Calculated properties

Co4NiSi10 [Immm] by SevenNet-0 (machine-learned potential) => V/N 12.9 A^3/atom
Ba3Eu3C2Bi2 [P63/mmc] by PBE+U => net magnetization 1.92 μB/atom